{"compound": "ThAuRbTe3", "space_group": "Cmcm, no. 63", "method": "r2SCAN+rVV10", "EFG asymmetry parameter η at the Rb site": 0.60, "Vzz(Au) [×10²¹ V/m²]": -4.25, "EFG asymmetry parameter η at the Au site": 0.17}
{"compound": "In2Pt8Pd", "space_group": "Immm, no. 71", "method": "r2SCAN", "EFG asymmetry parameter η at the Pd site": 0.22}
{"compound": "PtIrRhTa", "space_group": "Pmmm, no. 47", "method": "r2SCAN", "EFG asymmetry parameter η at the Ta site": 0.07}
{"compound": "Ta2Pt", "space_group": "Fmmm", "method": "r2SCAN", "EFG asymmetry parameter η at the Ta site": 0.79, "Vzz(Pt) [×10²¹ V/m²]": -13.1, "EFG asymmetry parameter η at the Pt site": 0.14}
{"compound": "NpAuLi2O6", "space_group": "C2/m, no. 12", "method": "r2SCAN", "EFG asymmetry parameter η at the Li site": 0.07, "Vzz(Au) [×10²¹ V/m²]": 11.9, "EFG asymmetry parameter η at the Au site": 0.55}
{"compound": "Ti2MnIr2AuGa2", "space_group": "Pmm2", "method": "r2SCAN", "EFG asymmetry parameter η at the Mn site": 0.05, "Vzz(Au) [×10²¹ V/m²]": 14.6, "EFG asymmetry parameter η at the Au site": 0.22}
{"compound": "WPdPt4", "space_group": "Pmmm", "method": "r2SCAN", "EFG asymmetry parameter η at the W site": 0.57, "Vzz(Pd) [×10²¹ V/m²]": -0.38, "unsigned quadrupole coupling constant (QCC) of Pd [MHz]": 6.07, "highest pure quadrupole resonance frequency of palladium [MHz]": 1.65}
{"compound": "In4PtRhSr2", "space_group": "Amm2, no. 38", "method": "r2SCAN", "EFG asymmetry parameter η at the Rh site": 0.03, "Vzz(Pt) [×10²¹ V/m²]": 19.4, "EFG asymmetry parameter η at the Pt site": 0.28}
{"compound": "IrNi2Mg8", "space_group": "C2/m, no. 12", "method": "r2SCAN", "EFG asymmetry parameter η at the Ni site": 0.15, "Vzz(Ir) [×10²¹ V/m²]": -8.17, "EFG asymmetry parameter η at the Ir site": 0.47}
{"compound": "AuZr3Hf3Sb2", "space_group": "P-62m, no. 189", "method": "r2SCAN", "EFG asymmetry parameter η at the Hf site": 0.20}
{"compound": "CrMnIr6", "space_group": "P-6m2", "method": "r2SCAN", "EFG asymmetry parameter η at the Mn site": 0.42}
{"compound": "Nb2Sc5C5", "space_group": "C2/m, no. 12", "method": "r2SCAN", "EFG asymmetry parameter η at the Nb site": 0.21}
{"compound": "Au2CaBa", "space_group": "Amm2, no. 38", "method": "r2SCAN", "EFG asymmetry parameter η at the Ba site": 0.61}
{"compound": "ZnIrRuY2", "space_group": "Imm2, no. 44", "method": "r2SCAN", "EFG asymmetry parameter η at the Ru site": 0.34}
{"compound": "Au4Cu3Ti", "space_group": "Pmma, no. 51", "method": "r2SCAN", "EFG asymmetry parameter η at the Ti site": 0.27}
{"compound": "Pt8Cr2Mo", "space_group": "C2/m, no. 12", "method": "r2SCAN", "EFG asymmetry parameter η at the Mo site": 0.35, "EFG asymmetry parameter η at the Cr site": 0.45}